crystal	symmetry	system	method	remark	result
Cd₇S₅SeTe	R3m	-	DFT-HSE06	-	electronic density of states near the Fermi level (within about 0.4 eV) 0.067 states/eV per atom
FeCSi	C2/m	no spin	DFT-r2SCAN	-	electronic density of states near the Fermi level (within about 0.4 eV) 0.537 states/eV per atom; ΔE relative to the FM-initialized calculation 97.00 meV per Fe atom
URh₂Ge₂	I4/mmm	+0.8% uniaxial strain parallel to [100]	DFT-PBEsol	-	electronic density of states near the Fermi level (within about 0.4 eV) 1.602 states/eV per atom; largest atomic spin magnetic moment 1.955 μB; strain energy per atom 0.315 meV per atom; uniaxial stress (tension positive) 0.839 GPa
VS₂ (vanadium disulfide)	Fd3̄m	-	MS-PBEl	-	electronic density of states near the Fermi level (within about 0.4 eV) 0.704 states/eV per atom; spin polarization around the Fermi energy 91.51 %; largest atomic spin magnetic moment 1.210 μB
MnCuCo₄Sn₂	P4/mmm	biaxially strained by +1.5% in the (001) plane, cell otherwise fixed	DFT (LDA)	-	electronic density of states near the Fermi level (within about 0.4 eV) 1.065 states/eV per atom; spin polarization around the Fermi energy -11.90 %; largest atomic spin magnetic moment 2.911 μB
LaCe₂Fe₃Ge₉	Fmm2	biaxially strained by +1.5% in the (001) plane, cell otherwise fixed	DFT-r2SCAN	-	electronic density of states near the Fermi level (within about 0.4 eV) 1.236 states/eV per atom; strain energy per atom 6.402 meV per atom; mean biaxial stress (tension positive) 3.539 GPa
NiTi	P31m	-	DFT-r2SCAN	doubtful: the average over energy may be far from the value at the Fermi level itself, and can even change the other way	electronic density of states near the Fermi level (within about 0.4 eV) 0.923 states/eV per atom
Bi₉Se₄S₂	P1̄	-	r2SCAN+rVV10	-	electronic density of states near the Fermi level (within about 0.4 eV) 0.368 states/eV per atom
TaCoTe₂	P2₁/c	6 GPa	rev-vdW-DF2	-	electronic density of states near the Fermi level (within about 0.4 eV) 0.728 states/eV per atom
PbAs	C2/m	uniaxial strain ∥ [001]: -4.5%, transverse dimensions constant	rev-vdW-DF2	-	electronic density of states near the Fermi level (within about 0.4 eV) 0.253 states/eV per atom; strain energy per atom 15.32 meV per atom; uniaxial stress (tension positive) -3.789 GPa
CeFe₂Zn₃	P6/mmm	-	MS-B86bl	doubtful	electronic density of states near the Fermi level (within about 0.4 eV) 1.442 states/eV per atom; largest atomic spin magnetic moment 2.476 μB
LiVTe₂	P3m1	-	DFT-PBEsol	-	electronic density of states near the Fermi level (within about 0.4 eV) 0.534 states/eV per atom; E − E(P63/mmc ordering) 103.9 meV per atom
MnFeGe2	Cmmm	-	DFT-r2SCAN	-	electronic density of states near the Fermi level (within about 0.4 eV) 0.813 states/eV per atom; spin polarization around the Fermi energy -30.32 %; largest atomic spin magnetic moment 2.629 μB
YMnFeSi2	F222	at 12 GPa	DFT-PBEsol	-	electronic density of states near the Fermi level (within about 0.4 eV) 0.735 states/eV per atom; spin polarization around the Fermi energy -32.75 %; largest atomic spin magnetic moment 1.664 μB
PtNi₃	I4/mmm	treated as non-magnetic	DFT-PBEsol	-	electronic density of states near the Fermi level (within about 0.4 eV) 2.038 states/eV per atom; total energy relative to the FM-initialised calculation 40.86 meV per Ni atom
Fe₄Ga₅Si₃	C2	-	DFT-r2SCAN	doubtful: the average over energy may be far from the value at the Fermi level itself, and can even change the other way	electronic density of states near the Fermi level (within about 0.4 eV) 0.475 states/eV per atom